First-principles data

formula, space group, system, method, remark, result
interstitial-type O defect near the boundary of non-crystalline SiO2 on non-crystalline InGaZnO4, -, "1.8 Å into the amorphous InGaZnO4 from interface 1, bonded to 1 In + 1 Si + 1 Zn at charge +2, bonded to 1 In + 1 Si + 1 Zn at charge -2", HSE06, one site in one model; the defect moves or rebonds away from this site; not converged with the cell's size; its depth differs with its charge; this method missed its lab check, U_eff (q = +1) 0.68 eV
perovskite NaTaO3, -, "(111) film at 0% biaxial strain, space group Pnma, pseudocubic axes a ≤ b ≤ c, single domain at 0 K and fixed strain", LDA, the same calculation in r2SCAN+rVV10 missed its lab check; functionals give different space groups; the soft mode is very sensitive to the pseudopotentials, out-of-plane εr between E = −1 and +1 MV/cm 99.9; out-of-plane polarization change ΔP⊥ under an applied field of 1 MV/cm 8.75 μC cm⁻²; energy density ∫E dP on charging to 1 MV/cm along the surface normal 4.23 J/cm³
"acetic acid adsorbed on fluorinated MgO(111), with 13.1 bridging F per nm²", -, "coverage 1.09 per nm², intact", r²SCAN+rVV10, -, nearest nonbonded approach of adsorbate C to surface F 2.77 Å; largest change in C-H bond length on adsorption -0.005 Å; largest change in C-O bond length on adsorption 0.002 Å; largest change in O-H bond length on adsorption 0.001 Å
cubic Dy2O3, -, "Sc substitutional on Dy, 8a site, CN = 6 (O), d_avg = 2.28 Å", DD-RSH-CAM, -, "nearest-neighbour Sc–O distance, charge state 0 2.14 Å; Sc displacement from the ideal lattice site, charge state 0 0.00 Å"
"HfO2(001) (monoclinic, fluorinated, bridging F: 7.6 nm⁻²)", -, "N atom (bonded to 3 H, and to Hf of the surface; donating an H bond to O) of intact adsorbed NH3, θ = 0.95 nm⁻²", r²SCAN ΔSCF on r²SCAN+rVV10 geometries, "its lab check passed, but had no case like this; one of several forms of this termination; the surface is metastable, as it has a lower form", "N 1s BE (vs. E_vac of the adsorbate-free surface, one-point calibration to experiment) 406.27 eV"
0.25 ML O(hcp)/Ru(0001)-(2×2), -, "C atom (in CH3; bonded to 3 H, and to Ru of the surface) of the adsorbed product of the step InMe3 → InMe2* + Me*, θ = 0.99 nm⁻²", r²SCAN ΔSCF on r²SCAN+rVV10 geometries, "its lab check passed, but had no case like this; the product may have lower forms", "binding energy of the C 1s photoemission line (zero at the Fermi level, calibrated using one measured line) 283.15 eV"
zinc-blende InP, F-43m, "P on In's site next to a vacancy of In, charge 0, spin 1/2, about Cs symmetry, nucleus: P with 4 In at 2.56 to 2.57 Å, 4.06 Å from the atom with the most spin", DD-PBE0 on HSE06 geometries, "a lower, rearranged state exists", spin-up minus spin-down electron count in the atom's Voronoi cell 0.041 electrons
clean m-WO3(001), -, "etch step *OH + *OH → *O + H2O(g) (H2O forming from OH and a neighbouring OH; once the site has reacted with 2 HCl), 1.08 nm² surface cell", r²SCAN+rVV10, not checked against measurements; the initial surface may have a lower form, ΔE_rxn including desorption of the products 1.38 eV
pristine (101) facet of anatase TiO2, -, "intact adsorbed acetone, θ = 0.86 nm⁻²", r²SCAN on r²SCAN+rVV10 geometries, -, ΔE_vac relative to the adsorbate-free surface -1.11 eV
"ZrO2(-111) (monoclinic), hydroxylated, 4.5 bridging OH·nm⁻²", -, "ordered monolayer of the silanetriol C8H20O3Si (O-H* + R-Si(OH)3 → O-Si(OH)2R* + H2O, R = octyl)", BEEF-vdW on rev-vdW-DF2 geometries, "not checked against measurements; the silanes aren't cross-linked; a small difference, which magnifies errors; at one density or more, includes a rearrangement of the surface; at one density or more, protons moved, so the layer isn't quite the equation's product", differential reaction energy per molecule from 2.25 to 4.51 molecules/nm² (negative = favorable) -0.5 eV
the reaction HCOOH* → HCOO* + H* on Rh(111) precovered with 1.9 acac per nm², -, "1.57 nm² cell, acac: acetylacetonate", optB88-vdW//rev-vdW-DF2, the same calculation in rev-vdW-DF2 missed its lab check on clean surfaces' barriers; the clean surface's value is doubtful; the clean surface's cell may differ in width, "transition-state energy relative to that on the clean surface, both referenced to the gas phase -0.24 eV"
4H-SiC, -, "H in an interstitial position complexed with a vanadium substitutional on Si, 4H polytype, charge -1, spin 1/2, on the hexagonal site of Si, about Cs symmetry, nucleus: Si with 4 C at 1.84 to 1.89 Å, 3.13 Å from the atom with the most spin, mean of 2 alike", r²SCAN on HSE06 geometries, the isotropic part lacks core polarization, A_iso(²⁹Si) -22.5 MHz; silicon-29 dipolar hyperfine coupling constant (A∥ − A_iso)/2 -1.40 MHz